Calculated properties

r2SCAN+U predicts that CuHgO<sub>2</sub> in P2<sub>1</sub>/c has an E<sub>form</sub> of -0.6 eV per atom.
DFT-r2SCAN gives BaO<sub>4</sub>Sr<sub>3</sub> in R-3 an E<sub>form</sub> of -2.9 eV per atom.
DFT-r2SCAN predicts that Zn3AlPS3 in Amm2 has an E<sub>form</sub> of -0.9 eV per atom.
DFT-r2SCAN predicts that CdMg<sub>5</sub>S<sub>6</sub> in C2/m has an E<sub>form</sub> of -1.5 eV per atom.
DFT-r2SCAN gives body-centered cubic silver phosphate an E<sub>form</sub> of -1.2 eV per atom. When it is measured, the formation enthalpy is -988.31 kJ/mol.
DFT-r2SCAN gives IrPt<sub>2</sub> in P6<sub>3</sub>/mmc an E<sub>form</sub> of 0.1 eV per atom.
HSE06+D3 predicts that Cd<sub>2</sub>GeP<sub>4</sub>Si in I-4 has an E<sub>form</sub> of -0.2 eV per atom.
DFT-HSE06 predicts that Lu<sub>3</sub>O<sub>6</sub>Y in R3 has an E<sub>form</sub> of -3.6 eV per atom.
DFT-HSE06 predicts that GaSbO<sub>4</sub> (gallium antimonate) in Cmmm has an E<sub>form</sub> of -1.6 eV per atom.
DFT-r2SCAN predicts that MnRh<sub>2</sub>Sc in P4/mmm has an E<sub>form</sub> of -0.8 eV per atom.
DFT-r2SCAN predicts that BaMgS<sub>4</sub>Si in Ama2 has an E<sub>form</sub> of -1.6 eV per atom.
DFT-HSE06 gives Ag<sub>2</sub>InS<sub>4</sub>Sc in Imma an E<sub>form</sub> of -0.9 eV per atom.
DFT-PBEsol predicts that CIn<sub>2</sub>NTi<sub>4</sub> in P-3m1 has an E<sub>form</sub> of -1.0 eV per atom.
DFT-PBEsol predicts that CaN<sub>6</sub>Na<sub>2</sub>Nb<sub>3</sub> in C2/m has an E<sub>form</sub> of -1.0 eV per atom.
DFT-r2SCAN predicts that hexagonal barium aluminate in P6<sub>3</sub> has an E<sub>form</sub> of -3.3 eV per atom. When BaAl2O4 (hexagonal, P63) is measured, the formation enthalpy is -2324.2 kJ/mol (298 K).
DFT-r2SCAN predicts that AsCl<sub>2</sub>GaHg in Fddd has an E<sub>form</sub> of -0.8 eV per atom.